DFT results

Compound  Space group  Method  Result
AlRhLa2  No. 38  r2SCAN  abs. cross section per particle volume (small sphere in water, 400–700 nm) 19 μm²/μm³; abs. cross section per particle volume (small sphere in water, 700–1350 nm) 4.4 μm²/μm³
Gd3SbO3  C2/m  r2SCAN  bulk elastic modulus 101 GPa
AgCu5Sc6  No. 65  r2SCAN  resistivity–mean free path product along the worst axis 11.1 ×10⁻¹⁶ Ω m²
Ni2LaB2  No. 15  r2SCAN  density of states at the Fermi level 0.47 per eV per atom
IrH2Cl6  No. 15  r2SCAN+rVV10  nearest-neighbour bond length d(H–Cl) 1.30 angstrom; nearest-neighbour bond length d(Ir–Cl) 2.26 angstrom
NaNbO7Se2  No. 36  r2SCAN+rVV10  energy above the hull (EAH) 0.0 meV/atom; cohesive energy 4.75 eV per atom; ρ 4.25 g/cm^3
Rb2SbB3O8  No. 14  HSE06  calculated lowest direct bandgap 5.75 eV; calculated band gap with SOC 5.68 eV; calculated lowest direct energy gap with spin–orbit effects 5.76 eV
Ag4BaSi2  No. 65  r2SCAN  width of the hyperbolic frequency range 0.00 eV; absorptive part ε2 of the interband dielectric function averaged from 800 to 2500 nm 18
LaRuZn  P-62m  r2SCAN  mean Bader atomic volume of lanthanum 21.1 Å³; mean Bader atomic volume of ruthenium 23.0 Å³; mean Bader atomic volume of zinc 16.0 Å³
Sn4PtNi3Ca2  No. 115  r2SCAN  ħω_p 4.74 eV; r.m.s. Fermi speed 5.99 ×10⁵ m/s; electrical resistivity times electron MFP 13.4 ×10⁻¹⁶ Ω m²; lowest Drude plasma frequency 3.56 eV; plasma frequency along the direction where it is highest 5.23 eV; electrical resistivity times electron mean free path (ρ·λ) for transport along the best axis 10.6 ×10⁻¹⁶ Ω m²
Sn3CuPt4La2  No. 115  r2SCAN  absorptive part ε2 of the interband dielectric function averaged from 800 to 2500 nm 32
Al2PtNiCo2Mn2  No. 115  r2SCAN  wavelength of the dip in reflectivity 440 nm; reflectivity at the bottom of the spectral dip 42 %
V2Si  No. 62  r2SCAN  Fermi-level DOS projected onto V 3d orbitals (per eV per V atom) 0.67; Fermi-level DOS projected onto Si 3p orbitals (per eV per Si atom) 0.086
ScAg5F8  No. 5  r2SCAN  mean Bader charge on silver atoms 0.77 e; mean Bader charge on scandium atoms 2.23 e; mean Bader charge on fluorine atoms -0.76 e
Hf4Cu3SrO12  No. 204  HSE06  calculated energy gap 3.80 eV
NiTiAsO6  P-31c  r2SCAN+U  slope of Eg versus pressure -14.1 meV/GPa; calculated ∂Eg/∂(ln V) 2.18 eV; calculated direct band gap deformation potential ∂Eg,dir/∂ln V 2.44 eV; logarithmic volume derivative of the magnetic moment 0.28; K 154 GPa
CuZr  No. 11  r2SCAN  colour parameter L* 79; a* coordinate in CIELAB color space 1; CIELAB b* 12; chroma C* 12
PuMgLi2Se4  No. 10  r2SCAN  electron density-of-states effective mass 12 mₑ; effective density of states at the conduction band edge at 300 K 1.1e+21 per cm³; gap to the next-higher conduction band in the same spin channel 0.00 eV; effective mass (holes) 1.5 mₑ; hole density-of-states effective mass 2.1 mₑ; effective density of states at the valence band edge at 300 K 7.5e+19 per cm³
PuYRbBr6  No. 163  r2SCAN+U  mean atomic volume 40.5 Å³/atom
ZnNiMn2  No. 99  r2SCAN  E_f -0.18 eV per atom
CuMnHf4  No. 123  r2SCAN  μ0M 0.36 T; DOS spin polarization at EF -37 %
NiMn2Te4  C2/m  r2SCAN  μ0M 0.44 T; DOS spin polarization at EF 59 %
GaBiSeO6  No. 163  r2SCAN  in-plane electron effective mass m*ab 0.52 mₑ; effective mass of electrons along the crystallographic c axis 0.55 mₑ
AgCeFr2I6  No. 225  r2SCAN+U  μ0M 0.025 T